Simulation summary

Crystal, Space group, Case, Method, Result
beta-Ga2O3, C2/m, "Cr on Ga's site, charge +3, on the Ga site with 4 O at 1.84 to 1.87 Å", DFT (r2SCAN), mean Bader charge per atom for 2 Ga atoms lying 3.5 Å from the defect center 2.00 e; Bader charge of one Ga atom 3.6 Å from the defect center 1.99 e
gallium monoarsenide, -, "Ga-on-As antisite defect adjacent to the As vacancy, in the q = +1 charge state", DFT (r2SCAN), Bader charge of one Ga atom 1.4 Å from the defect center 0.23 e; Bader charge of one Ga atom 1.6 Å from the defect center 0.09 e; mean Bader charge per atom for 2 Ga atoms lying 3.2 Å from the defect center 0.61 e; mean Bader charge per atom for 2 Ga atoms lying 3.4 Å from the defect center 0.42 e; mean Bader charge per atom for 2 As atoms lying 3.4 Å from the defect center -0.66 e; mean Bader charge per atom for 2 As atoms lying 3.5 Å from the defect center -0.65 e